| compound | space group | system | measured | method | result |
|---|---|---|---|---|---|
| orthorhombic WTi$_3$CN | Amm2, No. 38 | - | - | DFT-r2SCAN | density 7.824 g/cm³; mean distance to the nearest neighbour 2.051 Å; lattice constant a 3.063 Å; lattice constant b 7.032 Å; lattice constant c 6.965 Å; mean distance from the W site to its 3 nearest neighbours 2.109 Å |
| tetragonal Fe$_8$Co$_2$AlSn | I4/mmm, No. 139 | - | - | DFT-r2SCAN | density 7.885 g/cm³; mean distance to the nearest neighbour 2.499 Å; lattice constant a 4.214 Å; lattice constant c 16.85 Å; mean distance from the Al site to its 14 nearest neighbours 2.752 Å |
| trigonal Li$_2$CaO$_2$ | P$\bar{3}$m1, No. 164 | - | - | DFT-r2SCAN | density 2.731 g/cm³; mean distance to the nearest neighbour 2.031 Å; lattice constant a 3.331 Å; lattice constant c 5.438 Å; mean distance from the Li site to its 3 nearest neighbours 2.010 Å |
| trigonal Sn$_3$S$_2$Te$_4$ | P3m1, No. 156 | - | - | rVV10 | density 5.904 g/cm³; mean distance to the nearest neighbour 2.949 Å; lattice constant a 4.231 Å; lattice constant c 16.88 Å; mean distance from the Sn site to its first shell of neighbours 2.942 Å |
| monoclinic ordered HfSnSe$_{1.5}$S$_{2.5}$ | Cm, No. 8 | - | - | r2SCAN+D3(BJ) | density 5.694 g/cm³; mean distance to the nearest neighbour 2.588 Å; lattice constant a 25.16 Å; lattice constant b 3.703 Å; lattice constant c 6.399 Å; β of the conventional cell 104.1 ° |
| trigonal Hf$_2$TaS$_3$Te$_3$ | P3m1, No. 156 | - | - | rVV10 | density 7.316 g/cm³; mean distance to the nearest neighbour 2.701 Å; lattice constant a 3.726 Å; lattice constant c 19.20 Å; mean distance from the Ta site to its 3 nearest neighbours 2.532 Å |
| CoNi3 | I4/mmm | - | - | DFT-r2SCAN | density 9.250 g/cm³; mean distance to the nearest neighbour 2.453 Å; lattice constant a 3.469 Å; lattice constant c 7.013 Å; mean distance from the Ni site to its 12 nearest neighbours 2.462 Å |
| trigonal BaLu$_2$Se$_3$ | P$\bar{3}$m1, No. 164 | - | - | DFT-PBEsol | density 8.049 g/cm³; mean distance to the nearest neighbour 2.860 Å; lattice constant a 4.058 Å; lattice constant c 10.47 Å; mean distance from the Lu site to its 6 nearest neighbours 2.803 Å |
| rhombohedral ordered HgSe$_{0.5}$Te$_{0.5}$ | R3m, No. 160 | - | - | r2SCAN+rVV10 | density 9.729 g/cm³; mean distance to the nearest neighbour 2.927 Å; lattice constant a 4.100 Å; lattice constant c 21.38 Å; mean distance from the Hg site to its 3 nearest neighbours 2.926 Å |
| rhombohedral Pb$_4$Hg$_3$S$_6$Se | R3m, No. 160 | at a pressure of 1 GPa | - | DFT-r2SCAN | density 6.563 g/cm³; mean distance to the nearest neighbour 2.662 Å; mean distance from the Pb site to its 4 nearest neighbours 2.848 Å |
| tetragonal Mo$_2$Ge | P4/nmm, No. 129 | - | - | DFT-r2SCAN | density 9.370 g/cm³; mean distance to the nearest neighbour 2.593 Å; lattice constant a 3.687 Å; lattice constant c 6.897 Å; mean distance from the Mo site to its first shell of neighbours 2.648 Å |
| tetragonal Fe$_2$PdPt | I$\bar{4}$m2, No. 119 | - | - | DFT-r2SCAN | density 12.38 g/cm³; mean distance to the nearest neighbour 2.658 Å; mean distance from Pt to its 12 nearest neighbours 2.697 Å; mean distance from Pd to its 12 nearest neighbours 2.697 Å |
| monoclinic Zn$_5$NiV$_4$O$_{16}$ | C2/m, No. 12 | - | - | DFT-HSE06 | density 4.865 g/cm³; mean distance to the nearest neighbour 1.779 Å; lattice constant a 11.54 Å; lattice constant b 6.039 Å; lattice constant c 8.281 Å; β of the conventional cell 90.02 ° |
| rhombohedral Pb$_7$Si$_3$ | R3m, No. 160 | - | - | DFT-PBEsol | density 7.701 g/cm³; mean distance to the nearest neighbour 2.761 Å; lattice constant a 4.211 Å; lattice constant c 64.65 Å; mean distance from the Pb site to its 4 nearest neighbours 2.977 Å |
| rhombohedral ordered Cd$_{0.6}$Hg$_{0.4}$Te | R3m, No. 160 | - | - | DFT-r2SCAN | density 6.466 g/cm³; mean distance to the nearest neighbour 2.840 Å; lattice constant a 4.643 Å; lattice constant c 56.79 Å; mean distance from the Hg site to its 4 nearest neighbours 2.845 Å |
| orthorhombic BiSbIn$_2$O$_6$ | Pmn2$_1$, No. 31 | - | - | DFT-r2SCAN | density 8.008 g/cm³; mean distance to the nearest neighbour 2.109 Å; lattice constant a 8.063 Å; lattice constant b 6.117 Å; lattice constant c 5.519 Å; mean distance from Bi to its 3 nearest neighbours 2.194 Å |
| HfMo2Se8W | C2 | - | - | r2SCAN+rVV10 | density 7.578 g/cm³; mean distance to the nearest neighbour 2.548 Å; lattice constant a 6.838 Å; lattice constant b 11.75 Å; lattice constant c 6.693 Å; β of the conventional cell 104.9 ° |
| triclinic AgAuAlAsS$_4$ | P1, No. 1 | - | - | DFT-PBEsol | density 5.303 g/cm³; mean distance to the nearest neighbour 2.302 Å; lattice constant a 4.972 Å; lattice constant b 5.858 Å; lattice constant c 6.493 Å; mean distance from Ag to its 4 nearest neighbours 2.558 Å |
| ZnTeO4 | P2/c | - | - | DFT-r2SCAN | density 6.377 g/cm³; mean distance to the nearest neighbour 1.916 Å; lattice constant a 4.702 Å; lattice constant b 5.660 Å; lattice constant c 5.042 Å; β of the conventional cell 94.14 ° |
| orthorhombic ScMo$_2$B$_4$ | Immm, No. 71 | - | - | DFT-r2SCAN | density 6.653 g/cm³; mean distance to the nearest neighbour 2.052 Å; lattice constant a 3.111 Å; lattice constant b 3.261 Å; lattice constant c 13.78 Å; mean distance from the Mo site to its 7 nearest neighbours 2.365 Å |
| tetragonal Mg$_2$PAt | I$\bar{4}$2d, No. 122 | - | - | DFT-r2SCAN | density 3.818 g/cm³; mean distance to the nearest neighbour 2.612 Å; lattice constant a 6.380 Å; lattice constant c 12.38 Å; mean distance from the Mg site to its 2 nearest neighbours 2.451 Å |
| monoclinic Ge$_2$MnTe$_4$ | C2/m, No. 12 | - | - | DFT-r2SCAN | density 6.031 g/cm³; mean distance to the nearest neighbour 2.749 Å; lattice constant a 14.97 Å; lattice constant b 3.987 Å; lattice constant c 7.195 Å; β of the conventional cell 114.3 ° |
| cubic AgPtCu$_4$ | F$\bar{4}$3m, No. 216 | - | - | DFT-r2SCAN | density 11.84 g/cm³; mean distance to the nearest neighbour 2.535 Å; lattice constant a 6.786 Å; mean distance from the Ag site to its 16 nearest neighbours 2.845 Å |
| monoclinic ordered Zn$_{0.5}$Cd$_{0.5}$Ga$_2$O$_4$ | C2/m, No. 12 | - | - | DFT-HSE06 | density 6.406 g/cm³; mean distance to the nearest neighbour 1.930 Å; lattice constant a 10.26 Å; lattice constant b 6.047 Å; lattice constant c 5.906 Å; β of the conventional cell 124.2 ° |
| ZrCu5 | P6/mmm | - | - | DFT-r2SCAN | density 8.316 g/cm³; mean distance to the nearest neighbour 2.488 Å; lattice constant a 4.816 Å; lattice constant c 4.066 Å; mean distance from the Zr site to its 6 nearest neighbours 2.780 Å |
| tetragonal YRu$_2$GaSi | I4mm, No. 107 | - | - | DFT-r2SCAN | density 7.506 g/cm³; mean distance to the nearest neighbour 2.522 Å; lattice constant a 4.263 Å; lattice constant c 9.469 Å; mean distance from the Ga site to its 5 nearest neighbours 2.479 Å |
| wurtzite ZnO | P6$_3$mc, No. 186 | - | density = 5.61 g/cm³ (zincite), a = 3.25, c = 5.213 Å (wurtzite, 298 K) | DFT-PBEsol | density 5.731 g/cm³; mean distance to the nearest neighbour 1.970 Å; lattice constant a 3.231 Å; lattice constant c 5.216 Å; mean distance from the Zn site to its 4 nearest neighbours 1.971 Å |
| cubic BaCoIn$_3$ | Pm$\bar{3}$m, No. 221 | - | - | DFT-r2SCAN | density 7.032 g/cm³; mean distance to the nearest neighbour 2.726 Å; lattice constant a 5.036 Å; mean distance from the Co site to its 6 nearest neighbours 2.518 Å |
| Eu4CdSTe4 | R3m | - | - | DFT-PBEsol | density 7.061 g/cm³; mean distance to the nearest neighbour 3.052 Å; lattice constant a 4.365 Å; lattice constant c 53.98 Å; mean distance from the Eu site to its 6 nearest neighbours 3.120 Å |
| Na2GeClBr3 | Immm | - | - | DFT-HSE06 | density 3.019 g/cm³; mean distance to the nearest neighbour 2.717 Å; lattice constant a 5.161 Å; lattice constant b 5.457 Å; lattice constant c 15.38 Å; mean distance from the Na site to its 9 nearest neighbours 3.516 Å |
| Ba2Sb | Fm-3m | - | Ba2Sb (La2Sb type, I4/mmm): density = 5.23 g/cm³ (X-ray diffraction) | DFT-r2SCAN | density 4.690 g/cm³; mean distance to the nearest neighbour 3.572 Å; lattice constant a 8.249 Å; mean distance from the Sb site to its 8 nearest neighbours 3.572 Å |
| Sc2RuAl | Fm-3m | - | - | DFT-r2SCAN | density 5.097 g/cm³; mean distance to the nearest neighbour 2.846 Å; lattice constant a 6.573 Å; mean distance from the Al site to its 8 nearest neighbours 2.846 Å |